We ran r2SCAN+rVV10 on Tl2HgPaI6 (space group R3) and found that its EFG Vzz (Hg) is -0.188 ×10²¹ V/m², its mercury electric field gradient (EFG) asymmetry parameter is 0.00, its magnitude of CQ(Hg) is 1.76 MHz and its highest zero-field quadrupole resonance frequency of the Hg nuclei is 0.881 MHz.

We ran HSE06 + spin-orbit coupling on hole carriers in Rb2Hg2PdBr8 (space group C2/m) and found that its (S²σ/τ)_max at T = 300 K is 7.4 ×10¹⁰ W/(m K² s), its (S²σ/τ)_max at T = 600 K is 6.3 ×10¹⁰ W/(m K² s) and its (S²σ/τ)_max at T = 900 K is 6.5 ×10¹⁰ W/(m K² s).

We ran r2SCAN meta-GGA on TlBiP2S6 (space group P21) and found that its square root of the per-axis mean-square displacement (MSD) of Tl at 298 K is 0.190 Å, its square root of the per-axis mean-square displacement (MSD) of Bi at 298 K is 0.145 Å, its square root of the per-axis mean-square displacement (MSD) of P at 298 K is 0.116 Å and its square root of the per-axis mean-square displacement (MSD) of S at 298 K is 0.137 Å.

When MnFe2Ir (space group P4/mmm) is calculated with r2SCAN + spin-orbit coupling, the Ir orbital moment for magnetization along the c axis is 0.078 μ_B and the orbital contribution to the Ir magnetic moment with spins oriented along the a axis is 0.046 μ_B.

When Hf5Fe4Ir (space group P4/mmm) is calculated with r2SCAN + spin-orbit coupling, the magnetocrystalline anisotropy coefficient is 0.55 MJ/m³ and the anisotropy energy E_ani is 0.14 meV per magnetic atom.

We ran r2SCAN meta-GGA on PdPt3Au (space group C2/m) and found that its palladium electric field gradient (EFG) asymmetry parameter is 0.81, its EFG Vzz (Au) is -5.47 ×10²¹ V/m² and its gold electric field gradient (EFG) asymmetry parameter is 0.14.

We ran r2SCAN + spin-orbit coupling on VCrNi14 (space group P4/mmm) and found that its magnetocrystalline anisotropy coefficient is 0.57 MJ/m³, its anisotropy energy E_ani is 0.10 meV per magnetic atom, its anisotropy field is 2.6 T, its magnetic hardness parameter is 1.52 and its upper bound on (BH)_max is 62 kJ/m³.

When FrYHgSe3 (space group Cmcm) is calculated with r2SCAN+rVV10, the EFG Vzz (Hg) is -18.7 ×10²¹ V/m² and the mercury electric field gradient (EFG) asymmetry parameter is 0.26.